* bare cubic TaN(100), distorted, surface N atom (bonded to 4 Ta, and to Al of the adsorbate; 0.3 Å above the adsorbate-free surface's top heavy atom) beside intact adsorbed AlCl3, coverage 0.65 per nm²: r²SCAN+rVV10 (remark: the thin slab distorts; the surface is metastable, as it has a lower form) shortest bond length N-Ta 2.18 Å, longest bond length N-Ta 2.39 Å, bond length N-Al (to the adsorbate) 1.83 Å